Simulation summary

r2SCAN+rVV10 run on hydroxylated monoclinic HfO2(-111), with 2.3 terminal OH and 2.3 bridging OH per nm², surface Hf atom (bonded to 6 O, and to O of the adsorbate; 1.8 Å below the adsorbate-free surface's top heavy atom; one of 2 alike) beside reacted tBuCOOH (split into C5H9O2 (on Hf) and H (on O)), coverage 0.76 per nm² (remark: other products may be lower) finished: min. Hf-O bond distance = 2.07 Å, maximum Hf–O bond length = 2.26 Å, length of the Hf-O bond to the adsorbed species = 2.20 Å